PBE+D3(BJ) gives Ag4LiZn3 (Im-3m) (remark: doubtful: it includes the strain energy of another functional's geometry) an energy of mixing from AgZn and AgLi in the Pm-3m structure of -30.97 meV/atom.